A 2D sheet of MgGeBr₅Cl was studied in GGA-PBEsol, where its ionization energy equals 7.13 eV.
MoNbTaP₃ (No. 156) was studied in PET-MAD-S 1.6 (machine-learned potential) (remark: without LO-TO splitting), where its highest zone-center phonon equals 391 cm⁻¹.
AgCs₂SbCl₆ double perovskite was studied in GGA-PBEsol, where its electron effective mass equals 0.35 electron masses.
Within r²SCAN, Ga2LuAlO6 (R3) (remark: doubtful: it includes the strain energy of another functional's geometry) is found to have a formation energy of -2.74 eV per atom.
Within GGA-PBEsol, SrSnS2 (Pmm2) (remark: without LO-TO splitting) is found to have a highest zone-center phonon of 236 cm⁻¹.
LuYSi₂O₇ (No. 5) (at p = 6 GPa) was studied in GGA-PBEsol, where its lattice constant a equals 6.760 Å, its lattice constant b equals 8.696 Å, its lattice constant c equals 4.674 Å, its density equals 5.325 g/cm³, its mean distance to the nearest neighbour equals 1.726 Å and its shortest distance from O to its first shell of neighbours equals 1.618 Å.
Zr₂PbBaO₆ (No. 25) was studied in GW (G0W0@PBEsol), where its calculated band gap equals 4.32 eV.
PbInTe (No. 166) (at p = 6 GPa) was studied in vdW-DF-cx, where its density of states within about 0.2 eV of the Fermi level equals 0.365 states/eV per atom.
Within GGA-PBE, Bi-IV (Cmce) (+5.4% shear strain between [010] and [100]) is found to have a mean distance to the nearest neighbour of 3.309 Å, a shortest distance from Bi to its first shell of neighbours of 3.298 Å and a longest distance from Bi to its first shell of neighbours of 3.917 Å.
Within GGA-PBEsol, TaIrCo2 (P4/mmm) is found to have a bulk modulus of 299 GPa.
Within rSCAN, rock-salt AgCl (uniaxial strain ∥ [110]: -0.75%) (remark: doubtful) is found to have a hole mass (harmonic mean over directions) of 0.662 m_e.
Within PET-OMat-S (machine-learned potential), SnCd₂GeO₆ (No. 146) is found to have a lowest optical phonon at the zone centre (negative if imaginary) of 83.69 cm⁻¹.